With LAK with a full core hole on r2SCAN geometries, we obtain for an O atom (neighbours Zn at 1.97 Å (which has 5 O), Zn at 2.02 Å (4 O), In at 2.15 Å (5 O), In at 2.23 Å (6 O)) in InGaZnO4 (amorphous, low density, 4.75 g/cm³) (defect-free quenched configuration #2, spectral broadening 1 eV, measured ZnO peak used as the energy calibration standard) (remark: not checked against measurements; a learned potential made the glass) an O K-edge σ_abs at peak 1 of 3 of 0.84 Mb, a maximum cross-section σ_max of O K-edge absorption peak 2 of 3 of 0.72 Mb and an O K-edge XAS peak height (absolute cross section, 3rd of 3 peaks) of 0.58 Mb.